MGGAC predicts that CsRbSe₂ in Pmc2₁ (with the lattice vectors of CsRbTe₂) has a calculated band gap of 2.25 eV.
Experiment gives Ba2LaBiO6 (phase not stated) an optical gap of 1.77 eV (powder, square-root (indirect-type) extrapolation, diffuse reflectance). revM06 gives Ba₂LaBiO₆ in Fm3̄m a calculated band gap of 5.93 eV.
When unstrained CuAlS2 (chalcopyrite, I-42d) is measured, the band gap is 3.5 eV (direct). HISS predicts that chalcopyrite CuAlS₂ in I4̄2d (biaxially strained by +3% in the (110) plane) has a calculated band gap of 3.67 eV.
HSE06 gives CdZn5O6 in P31m a calculated band gap of 2.12 eV.
HSE06 gives Hf₃TiP₄ in P3m1 (under 2.5 GPa pressure) a calculated band gap of 0.00 eV.
mTASK predicts that Cd4SSe3 in R-3m has a calculated band gap of 0.62 eV.
HSE06 predicts that ZnInGe in P4/nmm has a calculated band gap of 0.00 eV.
HSE06+D3(BJ) predicts that InSb₃STe₅ in Pm (with the lattice vectors of BiSb₃STe₅) has a calculated band gap of 0.20 eV.
r2SCAN predicts that Ba₂Ca₂Au₄As₃P in Cm has a calculated band gap of 0.00 eV.
MS-PBEl gives Pd₃In in Pmm2 a calculated band gap of 0.00 eV.
HSE06 gives Mg₂SrWO₆ in C2/m a calculated band gap of 4.46 eV.
MS1 gives BaLaZn₂Si₂ in P3̄m1 (+2% biaxial strain parallel to (0001), zero out-of-plane strain) a calculated band gap of 0.00 eV.
r²SCAN+D3(BJ)-ATM gives Ga₅P₃Sb₂ in Imm2 (with the lattice vectors of In₅P₃Sb₂) a calculated band gap of 0.00 eV.
B3LYP predicts that Ba₆Se₃TeS₂ in C2/m (biaxially strained by -2% in the (001) plane) has a calculated band gap of 3.02 eV.
HISS gives Fr4Na4Te3Se in I4mm (+3% uniaxial strain along [110]) a calculated band gap of 2.68 eV.
In experiments on HfS2 (P-3m1), the band gap is 1.96 eV (n-type). HSE06+D3(BJ) gives 1T-HfS2 in P-3m1 (-4.5% uniaxial strain along [11-20], other dimensions held) a calculated band gap of 1.32 eV.